First-principles data

- freestanding Hf<sub>0.5</sub>Zr<sub>0.5</sub>O<sub>2</sub> membrane with (110) faces and 8 cation layers, derived from the polar oIII polymorph (Pca2_1), polarization along the c axis, alternating Hf/Zr layers, coverage of 4 H<sub>2</sub>O per 37 Å² on each surface: r2SCAN+rVV10 (remark: not checked against measurements; some molecules are loosely bound and turn easily; sensitive to the arrangement of H) size of the vacuum-level shift from one face to the other 0.00 eV, ionisation energy change ΔIE from the bare film (bulk band-edge reference, two-face average) 0.63 eV
- a free-standing (100) film of 8 cation layers cut from tetragonal (P42/nmc) HfO2, indexed on a 3.6 × 3.6 × 5.2 Å cell, with 3 HF taken up on each face per 37 Å² cell: r2SCAN+rVV10 (remark: not checked against measurements; it may have no barrier to the lower form; sensitive to the arrangement of H; only metastable) size of the vacuum-level shift from one face to the other 0.00 eV
- free-standing (-111) slab of monoclinic (P21/c) ZrO<sub>2</sub> with 5 cation layers, after adsorption of 3 HCl per 44 Å² on each of the two surfaces: r2SCAN+rVV10 (remark: not checked against measurements; sensitive to the arrangement of H) size of the vacuum-level shift from one face to the other 0.00 eV, ionisation energy change ΔIE from the bare film (bulk band-edge reference, two-face average) 1.61 eV
- substrate-free ultrathin film of anatase-type TiO<sub>2</sub> (parent space group I41/amd, (100) orientation, 8 cation layers), cell: 2×1, cell area: 72 Å², H<sub>2</sub>O uptake: 4 per face per cell: r2SCAN on r2SCAN+rVV10 geometries (remark: not checked against measurements; sensitive to the arrangement of H) size of the vacuum-level shift from one face to the other 0.01 eV